First-principles data

When AlAu2Pd2 in I4/mmm, No. 139 is calculated with DFT (r2SCAN), the formation energy per atom is -0.52 eV per atom.
We ran BEEF-vdW on CuLa3 in Cmcm, No. 63 (remark: doubtful: it includes the strain energy of another functional's geometry) and found that its formation energy per atom is -0.10 eV per atom.
We ran DFT-PBEsol on Pd2RhNiMg4Sb4 in I222, No. 23 and found that its formation energy per atom is -0.50 eV per atom.
When Ti2WRu3Si3 in Amm2 is calculated with DFT-PBEsol, the formation energy per atom is -0.68 eV per atom.
We ran r2SCAN+rVV10 on IrMo4Ti5 in P4/mmm, No. 123 and found that its formation energy per atom is -0.25 eV per atom.
When Sn7Au2Ca in I4/mmm, No. 139 is calculated with MACE-MPA-0 (machine-learned potential), the formation energy per atom is -0.18 eV per atom.
We ran r2SCAN+rVV10 on C2H6N4S2 in P21/c and found that its formation energy per atom is -0.04 eV per atom.
When ZrTiSiGe in Pmmm is calculated with MACE-MPA-0 (machine-learned potential), the formation energy per atom is -0.51 eV per atom.
When Cu2MgSiS2TeSe in Cc, No. 9 is calculated with WC (remark: doubtful: it includes the strain energy of another functional's geometry), the formation energy per atom is -0.38 eV per atom.
We ran DFT-PBEsol on Mg2Co2Ga3 in C2/m and found that its formation energy per atom is -0.25 eV per atom.
We ran PET-OMat-S (machine-learned potential) on MgNa2H4 in I4/mmm, No. 139 and found that its formation energy per atom is -0.21 eV per atom.
We ran DFT (r2SCAN) on Rh4VNb3 in I4/mmm, No. 139 and found that its formation energy per atom is -0.42 eV per atom.
When cubic inverse perovskite Sr3SiO is calculated with SCAN, the formation energy per atom is -1.49 eV per atom.
When Ag4Lu in I4/m, No. 87 is calculated with PET-OMAD-S (machine-learned potential), the formation energy per atom is -0.18 eV per atom.
When CuNpAsO in P4/nmm, No. 129 is calculated with DFT-PBEsol, the formation energy per atom is -1.41 eV per atom.
When ZnRu2Nb in Fm-3m, No. 225 is calculated with DFT (LDA), the formation energy per atom is -0.24 eV per atom.